Task: estimate the AM05 result for Fr<sub>2</sub>AgScBr<sub>2</sub>Cl<sub>4</sub> (I4/mmm, no. 139).
Answer: enthalpy of formation -1.63 eV per atom